Within vdW-DF2, InGaB2N4 (I-42m) (+0.8% (110) biaxial strain) is found to have an atomic volume of 10.0 Å^3/atom.
Within HSE06 hybrid DFT, Ag3As11 (Cm) (-1% (001) biaxial strain) is found to have a lowest zone-center optical phonon frequency (negative if imaginary) of 38.94 cm-1.
Cu2GeS2Te (Imm2) (at p = 12 GPa) was studied in r2SCAN meta-GGA, where its atomic volume equals 18.4 Å^3/atom.
LaAuCdSb2 (P3m1) was studied in PET-MAD-S 1.6 (machine-learned potential) (remark: without LO-TO splitting), where its top zone-centre optical mode equals 145 cm-1.
Al6PAs5 (C222) (+0.75% biaxial strain in the (001) plane) was studied in r2SCAN meta-GGA, where its atomic volume equals 22.6 Å^3/atom.
Ta2MoLi (P4/mmm) was studied in r2SCAN meta-GGA, where its basal-plane ρe-ph at room temperature equals 23.64 μΩ cm, its ρph(300 K) along c equals 29.33 μΩ cm, its electron-phonon mass enhancement parameter λ equals 0.741 and its electron mean free path at room temperature equals 4.296 nm.
Within DFT (PBEsol), In3GaAlAs5 (R3m) is found to have a ΔHf of -0.24 eV/atom.
Sc2InN3 (I4/mmm) (at p = 20 GPa) was studied in PET-OMat-S+D3(BJ) (machine-learned potential), where its mean phonon thermal conductivity κph at a temperature of 300 K equals 31.28 W/m·K, its basal-plane (⊥ c) lattice thermal conductivity at room temperature equals 36.44 W/m·K and its lattice thermal conductivity (κxx + κyy + κzz)/3 at room temperature with one isotope per element equals 31.32 W/m·K.
La2LuAlO6 (P21/c) was studied in r2SCAN meta-GGA, where its avg. NN distance at the Al site (6 neighbors) equals 1.935 Å.
NbMnFeSn (F-43m) was studied in AM05, where its calculated energy band gap equals 0.00 eV.
Within vdW-DF-cx, TiMoS3Se (P3m1) (+2.25% [11-20] uniaxial strain, lateral dimensions fixed) is found to have a density of states within about 0.2 eV of the Fermi energy of 0.377 states/eV per atom, an energy relative to the unstrained structure of 5.129 meV per atom and a longitudinal stress in uniaxial tension (+) or compression (−) of 3.775 GPa.
H5NCl2 (Imm2) was studied in RPA@r2SCAN, where its ΔHf equals -0.57 eV/atom.